Computed values

Ag4Zn5Al [P4/mmm], (110) surface, 5.9 Å film
functional: HISS
theoretical band gap: 0.0 eV

Y5TiN6 [C2/m], (010) surface, 5.0 Å film
functional: HSE06 hybrid DFT
theoretical band gap: 0.0 eV

(11-20) Ti2V4W3 surface [P-3m1, #164], t_film = 8.7 Å
functional: DFT (PBEsol)
theoretical band gap: 0.0 eV

(10-10) Zr2Ga surface [P6_3/mmc, #194], t_film = 8.3 Å
functional: r2SCAN+D3(BJ)
theoretical band gap: 0.0 eV
measured: bulk Zr2Ga (C16, I4/mcm): band gap 0 eV (a metal, no gap)

(001) MnTiF6 surface [Fm-3m, #225], t_film = 4.0 Å
functional: PBEsol+DMFT
theoretical band gap: 3.4 eV

(110) Sc2TiZn3 surface [P4/mmm, #123], t_film = 4.6 Å
functional: HSEsol
theoretical band gap: 0.0 eV

TiMoAl4, (001) film, about 12 Å thick ({001} on the underlying tetragonal axes), with Ni for the outermost Ti
functional: DFT (PBEsol)
theoretical band gap: 0.0 eV

Zr2PtNi2 [P4/mbm, #127]
functional: DFT-LDA
theoretical band gap: 0.0 eV

(100) Sr2Ti2AsSbOF2 surface [I4mm, #107], t_film = 4.0 Å
functional: HSE06 hybrid DFT
theoretical band gap: 0.5 eV

B19 MoRh [Pmma], (100) surface, 11.0 Å film
functional: HSE06 hybrid DFT
theoretical band gap: 0.0 eV
measured: bulk MoRh (phase not stated): band gap 0 eV (a metal, no gap)

In3Al2P4As [C2, #5]
functional: HSE06 hybrid DFT
theoretical band gap: 2.2 eV

Au8Ga2Sb [C2/m], (110) surface, 11.2 Å film
functional: HISS
theoretical band gap: 0.0 eV

(100) La2Pt2In surface [P4/mbm, #127], t_film = 11.8 Å
functional: HSE06 hybrid DFT
theoretical band gap: 0.0 eV

(101) Ti5GeSb2 surface [I4/mcm, #140], t_film = 4.6 Å
functional: DFT (PBEsol)
theoretical band gap: 0.0 eV

Sr2TiSnO6 [Fm-3m, #225]
functional: AM05+U
theoretical band gap: 3.3 eV

(11-20) KNaHg2Br6 surface [R-3, #148], t_film = 14.2 Å
functional: HSE06 hybrid DFT
theoretical band gap: 3.6 eV

In4GaTe5 [Immm], (010) surface, 9.2 Å film
functional: HSE12s
theoretical band gap: 0.0 eV

PbCdBr2I2 [C2/m, #12], two-dimensional (2D) nanosheet, number of layers: 4
functional: HSE06+D3(BJ)
theoretical band gap: 3.4 eV

Ca3Ni4In4, (001) slab, ~8 Å thick, indexed on the ordered crystal's axes, outermost In replaced by Ga
functional: DFT (PBEsol)
theoretical band gap: 0.0 eV

SrZnIn2Sn [I4mm, #107]
functional: r2SCAN meta-GGA
theoretical band gap: 0.0 eV

(010) BaAgVTe3 surface [P2_1/m, #11], t_film = 8.5 Å
functional: HSE06 hybrid DFT
theoretical band gap: 0.8 eV

RbNaCdTeSe [Ama2]
functional: HSE06 hybrid DFT
theoretical band gap: 2.3 eV

Al2SiTe [I-42d], (110) surface, 6.3 Å film
functional: HSE06 hybrid DFT
theoretical band gap: 0.5 eV

Fe6Co5Ni, (10-10) film, about 10 Å thick ({211} on the underlying cubic axes), with Mo for the outermost Fe
functional: DFT (PBEsol)
theoretical band gap: 0.0 eV

NbCoPtAl [F222, #22]
functional: PBEsol+DMFT
theoretical band gap: 0.0 eV

Cd2ZnTe3 [Cc]
functional: vdW-DF2
theoretical band gap: 0.5 eV

InGaTe2 [P3m1]
functional: HSEsol
theoretical band gap: 0.9 eV

Mg2Pd4Sn3 [C2/m, #12]
functional: HSE06 hybrid DFT
theoretical band gap: 0.0 eV

MgCu2SiS2Se2 [Fmm2, #42]
functional: PBEsol+U
theoretical band gap: 1.5 eV

MgW4Ir5 [P4/mmm], (110) surface, 7.9 Å film
functional: HISS
theoretical band gap: 0.0 eV

(110) RbAg3Se2 surface [C2/m, #12], t_film = 8.3 Å
functional: HSE06 hybrid DFT
theoretical band gap: 2.2 eV

CoNiGe2 [Pmn2_1, #31]
functional: r2SCAN meta-GGA
theoretical band gap: 0.0 eV